Calculated properties

FrFe2S3 (Cmcm)
functional: HSE06
theoretical band gap: 2.5 eV

indium(III) telluride (Imm2)
functional: HSE06
theoretical band gap: 0.9 eV
experiment: In2Te3 (α, F-43m): band gap = 1.1 eV (298 K)

Sr2ScOsO6 (P2_1/c)
functional: r²SCAN
theoretical band gap: 0.6 eV

Ag2HgSiSe2S2 (C2)
functional: GW (G0W0 from r2SCAN)
theoretical band gap: 1.3 eV

KLiP2O6 (C2/c)
functional: HSE06
theoretical band gap: 7.3 eV

Mg2IrH5 (I4mm)
functional: r²SCAN
theoretical band gap: 0.8 eV

Li2CeUF8 (I-4)
functional: r2SCAN+U
theoretical band gap: 0.9 eV

Tl3B3Se10 (P-1)
functional: HSE06
theoretical band gap: 2.1 eV

Cu2AgIn (Fm-3m)
functional: r²SCAN
theoretical band gap: 0.0 eV

Sr2AsN2 (C2/m)
functional: r²SCAN
theoretical band gap: 0.1 eV

KCu2TcCl8 (P-1)
functional: HSE06
theoretical band gap: 1.0 eV

Sr7Sn3N2 (Cmmm)
functional: HSE06
theoretical band gap: 0.0 eV

C15H16BrNO4 (P2_1)
functional: HSE06
theoretical band gap: 4.9 eV

BaMg2ZnGa (I4mm)
functional: r²SCAN
theoretical band gap: 0.0 eV

Fr2RbH3 (I4/mmm)
functional: HSE06
theoretical band gap: 3.0 eV

Mg2Au8Sn (Immm)
functional: HSE06
theoretical band gap: 0.0 eV

barium telluride (Pm-3m)
functional: GW (G0W0 from r2SCAN)
theoretical band gap: 1.9 eV

BiSb7Te12 (C2/m)
functional: HSE06
theoretical band gap: 0.5 eV

Np(PO4)F (C2/m)
functional: HSE06
theoretical band gap: 3.7 eV

Pr2(CN2)NBr (Cmmm)
functional: r²SCAN
remark: 4f levels left out
theoretical band gap: 1.8 eV

CaCo5Ge3 (Cmcm)
functional: HSE06
theoretical band gap: 0.0 eV

La3NiPd (P21/m)
functional: r²SCAN
theoretical band gap: 0.0 eV

PtAlTeO6 (P42nm)
functional: HSE06
theoretical band gap: 0.0 eV

Tl2CrV2Se6 (C2/m)
functional: HSE06
theoretical band gap: 0.0 eV